Calculated properties

According to r2SCAN meta-GGA, an O atom (bonded to 2 In and 1 Ga; 2.69 Å from the defect) at interstitial H (charge +1; as a hydroxyl; nearest metals Ga at 2.2 Å, Ga at 2.4 Å, Ga at 2.5 Å, In at 2.9 Å and Ga at 3.3 Å) in indium gallium oxide (amorphous, 1 In per 2 Ga) (remark: not checked against measurements; a learned potential made the glass; without the cell's charged background, about 0.2 eV higher per unit of positive charge; with the core hole its sign may differ) has an initial-state O 1s binding energy relative to the average for oxygen in the defect-free film of 0.41 eV and an O 1s BE shift (initial state only, same atom, defective minus pristine) of 0.14 eV. According to r2SCAN+rVV10, the short-circuited Ru(0001)/Pca2_1-Hf0.5Zr0.5O2(111)/Ru(0001) heterostructure (6 cation planes thick, ordered alloy, hcp Ru strained to fit the film, abrupt single-domain model, polarization counted from cubic fluorite, polarized from bottom to top, with one added O atom just under cation plane 3 from the bottom (by its place in the cubic fluorite), one per 45 Å², neutral cell, planes counted from the interface that the polarization points away from) (remark: not checked against measurements; the defect may be spread over several sites) has an average cation Bader charge in cation layer 1 of 2.62 e, an average cation Bader charge in cation layer 2 of 2.67 e, an average cation Bader charge in cation layer 3 of 2.67 e, an average cation Bader charge in cation layer 4 of 2.67 e, an average cation Bader charge in cation layer 5 of 2.67 e and an average cation Bader charge in cation layer 6 of 2.53 e.